HSE06 run on Hg5CdS6 (space group C2), anion: S finished: energy of hydrolysis to H2S = 0.75 eV per H₂O